Computed values

chalcopyrite MgSnAs2 (I-42d) by DFT-PBEsol => calculated minimum direct band gap 0.489 eV
Hf2ZrC3 (I4/mmm), constrained to the Hf2TaC3 lattice by WC => average DOS within approximately ±0.2 eV of the Fermi level 0.133 states/eV per atom
K5LiS3 (P-62m) by DFT-PBE (remark: doubtful) => orientationally averaged effective hole mass (harmonic average) 6.099 mₑ
Cs2CdSeSO6 (R-3m), R-3m ordering, 100% unlike pairs by MACE-MPA-0+D3(BJ) (machine-learned potential) => enthalpy of formation -1.6 eV atom⁻¹
PdNi6In5 (Imm2) by SevenNet-l3i5 (machine-learned potential) => bulk modulus K 114 GPa
TiSnSe4 (P2/m), -1% biaxial strain parallel to (100) by PBE+D3(BJ) => V/N 23 Å3/atom
GaSBr (Pmmn) by DFT (r2SCAN) (remark: doubtful: it includes the strain energy of another functional's geometry) => enthalpy of formation -0.8 eV atom⁻¹
CdIn2GeO4 (P-3m1), constrained to the CdIn2SnO4 lattice by DFT (LDA) => calculated VBM–CBM gap 0.0 eV